RhP2O6 (C2/c) was studied in r2SCAN meta-GGA, where its rigidity modulus equals 31 GPa and its E-modulus equals 76 GPa.
The (100) surface of Mn6B5C (Amm2) was studied in r2SCAN meta-GGA, where its WF equals 4.1 eV.
Within r2SCAN meta-GGA, the (10-1) surface of TlZnB5O10 (P21/c) is found to have a surface energy γ of 0.8 J/m².
Within r2SCAN+rVV10, Cd$_{4}$Cl$_{12}$CsRb$_{3}$(101) (Pm, #6) is found to have a surface energy γ of 0.3 J/m².
Ga$_{2}$O$_{7}$Ti$_{2}$ (C2/c, #15) was studied in r2SCAN meta-GGA, where its ΔH$_{f}$ equals -2.7 eV atom⁻¹.
GaSi3C3N (Amm2) was studied in r2SCAN meta-GGA, where its ΔH$_{f}$ equals -0.4 eV atom⁻¹.
Cu$_{3}$K$_{3}$Nb$_{2}$O$_{2}$Te$_{6}$ (I2$_{1}$3, #199) was studied in r2SCAN meta-GGA, where its volume per atom equals 30 A^3/atom.
Ga2SbAs (I-42d) was studied in r2SCAN+rVV10, where its ΔH$_{f}$ equals -0.3 eV atom⁻¹.
Within DD-RSH-CAM with spin-orbit coupling, cubic O$_{3}$Y$_{2}$ (Ia$\bar{3}$, #206) is found to have a computed E$_{g}$^dir − E$_{g}$ (DD-RSH-CAM) of 0.03 eV.
AgLiS$_{3}$Si (P2$_{1}$/c, #14) was studied in HSE06 hybrid DFT, where its computed electronic band gap equals 3.8 eV.
IrO$_{6}$Os$_{2}$(103) (P4$_{2}$/mnm, #136) was studied in r2SCAN meta-GGA, where its WF equals 5.0 eV.
Within r2SCAN+rVV10, F$_{6}$SnZn(01$\bar{1}$2) (R$\bar{3}$, #148) is found to have an ionization potential (IP) of 10.3 eV.
O$_{6}$Sn$_{5}$ (P2$_{1}$/c, #14) was studied in r2SCAN meta-GGA, where its volume per atom equals 18 A^3/atom.
NaS$_{4}$TaW (Pmmn, #59) was studied in r2SCAN meta-GGA, where its computed electronic band gap equals 1.2 eV.
Within r2SCAN meta-GGA, CaO$_{8}$SrU$_{2}$ (R$\bar{3}$m, #166) is found to have a magnetic moment of 0.0 μB/atom.
Within a learned potential, on slabs that it relaxed and DFT didn't, andradite garnet Ca$_{3}$Fe$_{2}$O$_{12}$Si$_{3}$ is found to have an area-weighted surface energy of the Wulff shape (MLIP-relaxed slabs, no DFT relaxation) of 1.89 J/m², a percentage area of the dominant form in the equilibrium habit, from slabs optimised with a machine-learned interatomic potential and not DFT of 65 %, a Wulff shape flatness (MLIP-relaxed slabs, no DFT relaxation) of 1, an elongation of the equilibrium crystal shape from slabs relaxed with a machine-learned potential rather than DFT of 1 and a sphericity of the equilibrium crystal shape from slabs relaxed with a machine-learning potential rather than DFT of 0.97.
Within r2SCAN meta-GGA, LiYMgBN3 (P3m1) is found to have a computed electronic band gap of 2.9 eV.
Within r2SCAN meta-GGA, Be$_{4}$CdPo$_{3}$Te$_{2}$ (Imm2, #44) is found to have a density of 6.49 g/cc, a decomposition energy (negative if stable) of 47 meV atom⁻¹ and a crystal binding energy relative to isolated atoms of 3.00 eV atom⁻¹.
MgTiN2 (Fd-3m) was studied in HSE06 hybrid DFT, where its ΔH$_{f}$ equals -1.4 eV atom⁻¹.
AsBa$_{2}$ (R$\bar{3}$m, #166) was studied in r2SCAN+rVV10, where its energy barrier for interlayer sliding equals 2.16 meV/Å^2 and its barrier height for layer gliding (at the higher-barrier gap where there are two) equals 2.16 meV/Å^2.
$\mathrm{Li_{Mg}}$ in ordered MgSe$_{0.5}$S$_{0.5}$ (Pmc2$_{1}$, #26) was studied in r2SCAN, against HSE06's band edges, where its depth of the defect's deepest level from the nearer band edge equals 1.38 eV and its dopant acceptor ionisation energy from the valence-band edge equals 1.38 eV.
Cd3Te2S (P3m1) was studied in r2SCAN meta-GGA, where its electronic part of the relative permittivity at the r²SCAN level equals 7.15.
NaCa3MgRu2Si2 (P4/nmm) was studied in r2SCAN+rVV10, where its dominant facet family's share of the equilibrium crystal shape (ECS) area equals 65 % and its elongation of the equilibrium crystal habit equals 1.
Within the study of doping limits (r2SCAN, against HSE06's band edges), As$_{2}$O$_{6}$Pb (P$\bar{3}$1m, #162) is found to have an E$_{pin}$(p-type) − E$_{VBM}$ of 0.54 eV and an n-type pinning energy below the CBM of 1.03 eV.